- CuInSnTeSe3 [P1]: hybrid DFT (HSE06) mixing enthalpy with respect to I4̄ CuInSnTe₄ and I4̄ CuInSnSe₄ 6.444 meV atom⁻¹
- CuInSeSnTe₃ [P1]: revM06 (remark: doubtful: it includes the strain energy of another functional's geometry) mixing enthalpy with respect to I4̄ CuInSnTe₄ and I4̄ CuInSnSe₄ 8.864 meV atom⁻¹
- CuInSe₂SnTe₂ [P1]: revM06 (remark: doubtful: it includes the strain energy of another functional's geometry) mixing enthalpy with respect to I4̄ CuInSnTe₄ and I4̄ CuInSnSe₄ 9.712 meV atom⁻¹